Simulation summary

| Crystal | Symmetry | Case | Method | Remark | Result |
|---|---|---|---|---|---|
| WO2Br(ads) → WOBr(ads) + O(ads) on the W(110) surface | - | - | optB88-vdW//rev-vdW-DF2 | the same calculation in rev-vdW-DF2 missed its lab check | forward activation barrier from the adsorbed reactant 0.16 eV |
| bare Ru(0001) slab | - | reaction Ru(EtCp)2 → C14H17Ru* + H* (by C-H scission; Ru(EtCp)2 = bis(ethylcyclopentadienyl)ruthenium) at a full inhibitor layer of acetic acid (bound by AcOH → C2H3O2* + ½ H2; 7.6 per nm²), slab cell with a surface area of 1.57 nm² | r2SCAN+rVV10 | not checked against measurements; from a constrained structure, not a true saddle; the inhibitors move aside, over an unknown barrier | transition-state energy referenced to the reactants at infinite separation 3.10 eV; transition-state energy relative to the adsorbed state 3.63 eV; transition-state destabilization by the inhibitor (positive if raised), inhibited minus uninhibited surface at their respective best sites 5.40 eV |
| the reaction CNH2* → CNH* + H* on Al-terminated Al3Ta(110) | - | - | harmonic transition-state theory on r2SCAN+rVV10//rev-vdW-DF2 | the same calculation in rev-vdW-DF2 missed its lab check on barriers | log₁₀ of the forward rate constant k_f (s⁻¹) at 200 °C 1.5; log₁₀ of the forward rate constant k_f (s⁻¹) at 300 °C 3.6; log₁₀ of the forward rate constant k_f (s⁻¹) at 400 °C 5.1 |
| isolated system of one neutral phosphorus atom and one neutral germanium atom | - | energies in the center-of-mass system, classical scattering by the repulsive branch of the lowest state identified | scalar-relativistic PBE0 | not checked against measurements | momentum-transfer cross section at 100 eV 3.26 Å²; momentum-transfer cross section at 300 eV 1.89 Å²; momentum-transfer cross section at 1000 eV 0.975 Å²; momentum-transfer cross section at 3000 eV 0.456 Å² |
| amorphous InGaZnO4 cooled from the melt at 3 K/ps | - | Zn atom (neighbours O at 1.90, 1.93, 2.02 and 2.09 Å; nearest metal Zn at 2.88 Å; 2.78 Å from the defect) at interstitial H (charge 0; as H on metal; nearest metals Zn at 1.8 Å, Ga at 2.7 Å, Zn at 2.8 Å, Ga at 3.1 Å and Ga at 3.2 Å) | HSE06 on r2SCAN geometries | a learned potential made the glass; this form is never the stable one in HSE06 | N_s↑ − N_s↓ in the atom's PAW sphere -0.001 electrons; spin-up minus spin-down p occupancy of the atom's PAW sphere -0.001 electrons; net spin of d character in the atom's projector augmented-wave sphere 0.002 electrons |
| acetylacetone (enol) adsorbed on amorphous Si3N4 with 4.3 NH2 and 4.3 NH per nm² | - | coverage 0.86 × 10¹⁴ cm⁻², molecular state | CCSD(T)-corrected RPA+rSE//r2SCAN+rVV10 | not checked against measurements; one small patch, and a learned potential made the glass; the surface is metastable, as it has a lower form | adsorption energy, negative when adsorption is favourable -0.63 eV |
| amorphous phase of In-Ga-Zn-O with 5:1:3 cation stoichiometry | - | O atom (bonded to 4 In; 3.64 Å from the defect) at interstitial H (charge -1; as a hydroxyl; nearest metals Ga at 2.4 Å, Ga at 2.5 Å, In at 2.6 Å, Zn at 3.0 Å and In at 3.1 Å) | LAK on r2SCAN geometries | such values missed their lab check; a learned potential made the glass; it may ionize in a larger cell; metals trap two of the electrons, and in HSE06 such forms are almost never as stable as charge +1; includes a lasting rearrangement of the glass | ¹⁷O QCC (C_Q) -2.30 MHz |
| ordered Hf0.5Zr0.5O2 | #7 | complex of a carbon-on-oxygen substitution and hydrogen in an interstitial position, polar orthorhombic phase, Hf and Zr in alternate (001) planes, charge -3, on the O site with 2 Hf at 2.13 to 2.25 Å and 2 Zr at 2.13 to 2.26 Å, atom: O with 2 Hf at 2.05 to 2.30 Å, 2 Zr at 2.18 to 2.35 Å and 3 O at 2.47 to 2.52 Å, 2.2 Å from the defect | r²SCAN | - | QTAIM atomic charge of O in the ground state -1.33 e; Bader charge difference Δq of O (defective minus pristine crystal) -0.01 e |